{"compound": "Sm3DyHo4", "space_group": "Pmn2_1, No. 31", "method": "r2SCAN meta-GGA", "site moments without 4f moments (Dy) [μB]": 0.34}